Calculated properties

Formula & Symmetry & System & expt. & Method & Result \\
\hline
Cu2BeGeSe4 & I-42m & - & - & r2SCAN meta-GGA & formation enthalpy -0.43 eV atom⁻¹ \\
CaCu5-type YFe5 & P6/mmm & - & - & r2SCAN meta-GGA & largest atom-resolved magnetic moment 2.77 μB; saturation magnetization 1.58 T; abs(P(EF)) 65 %; energy of the lowest non-ferromagnetic order relative to the ferromagnetic state 163 meV per magnetic atom \\
Ag(C4H6N2S)(NO3) & P21 & - & - & r2SCAN+rVV10 & mean atomic volume 10.7 Å³ per atom \\
K4CaF6 & R-3c & - & - & r2SCAN meta-GGA & formation enthalpy -3.26 eV atom⁻¹ \\
CuMg2AlSe4 & I-4 & - & - & r2SCAN meta-GGA & ρ 3.96 g/cm3; ΔE vs. competing phases 15 meV atom⁻¹; cohesive energy (E_coh) 3.73 eV atom⁻¹ \\
Rb5As2Br2 & C2/m & - & - & r2SCAN+rVV10 & mean atomic volume 37.8 Å³ per atom \\
Th2Fe3B6 & Cmmm & - & - & r2SCAN meta-GGA & magnetic moment per atom 0.00 μB/atom \\
Ca2HfO4(101) & Pbam & - & - & r2SCAN meta-GGA & surface energy σ 1.26 J m-2 \\
TiMoN2 & Pnma & - & - & r2SCAN meta-GGA & ρ 7.20 g/cm3; ΔE vs. competing phases 143 meV atom⁻¹; cohesive energy (E_coh) 6.07 eV atom⁻¹; density of states at the Fermi level 0.38 per eV per atom \\
Zr5O2N & C2/c & - & - & r2SCAN meta-GGA & ρ 6.94 g/cm3; ΔE vs. competing phases 51 meV atom⁻¹; cohesive energy (E_coh) 6.80 eV atom⁻¹; density of states at the Fermi level 0.43 per eV per atom \\
Sr3ZnON2 & P4/mmm & - & - & r2SCAN+rVV10 & shear modulus G 45 GPa; elastic modulus (E) 114 GPa \\
MnFe8 & I4/mmm & - & - & r2SCAN meta-GGA & elongation ratio of the Wulff shape 1.01; equilibrium crystal shape (ECS) flatness 1; dominant facet family's share of the equilibrium crystal shape (ECS) area 23 %; surface energy weighted by Wulff facet area fractions 2.38 J m-2; energy of formation for a particle 5 nanometres in size 0.265 eV atom⁻¹; sphericity Ψ of the equilibrium particle shape 0.97 \\
sillenite Bi12SiO20 & - & Cu dopant on a Bi site (CuBi) & - & r2SCAN, against HSE06's band edges & acceptor level above the VBM 0.95 eV; trap depth of the deepest defect level, relative to the nearest band edge 1.47 eV \\
Cr2F5 & C2/c & - & - & HSE06 hybrid DFT & theoretical smallest direct gap 2.58 eV \\
Co2FeO4 & Imma & - & Co2FeO4 (spinel, Fd-3m): saturation moment per atom = 0.143 μB & r2SCAN+U & largest atom-resolved magnetic moment 3.98 μB; saturation magnetization 0.33 T; energy of the lowest non-ferromagnetic order relative to the ferromagnetic state -79 meV per magnetic atom \\
ordered Hg0.25Cd0.75S & P-43m & Be interstitial (Be_i) & - & the study of a defect (r2SCAN+rVV10, against HSE06's band edges) & ΔHf of the defect at EF = E_VBM + Eg/2 in its most favorable growth limit 1.30 eV; energy to form the interstitial from its elemental reservoir at a mid-gap Fermi level -0.69 eV \\
In10Si2O19 & Pm & - & - & r2SCAN meta-GGA & mean atomic volume 14.4 Å³ per atom \\
Co2AlSi2 & P-3m1 & - & - & r2SCAN meta-GGA & mean atomic volume 12.0 Å³ per atom \\
AgSb15Si16Te48 & R3 & - & - & r2SCAN+rVV10 & ρ 5.53 g/cm3; ΔE vs. competing phases 3 meV atom⁻¹; cohesive energy (E_coh) 3.16 eV atom⁻¹; density of states at the Fermi level 0.22 per eV per atom \\
Th2MgGa2 & P4/mbm & - & - & r2SCAN meta-GGA & mean atomic volume 25.1 Å³ per atom \\
δ-NbH2 & - & - & - & r2SCAN meta-GGA & magnetic moment per atom 0.00 μB/atom \\
Cd4Te3Se & I-42m & - & - & HSE06 hybrid DFT & theoretical energy band gap 1.43 eV \\
Ca2Bi10O17 & P1 & interstitial Cu & - & r2SCAN+rVV10, against HSE06's band edges & trap depth of the deepest defect level, relative to the nearest band edge 1.47 eV; donor ionization energy 0.75 eV; acceptor level above the VBM 2.72 eV \\
MgSi23 & Pm-3n & - & - & HSE06 hybrid DFT & theoretical smallest direct gap 0.14 eV \\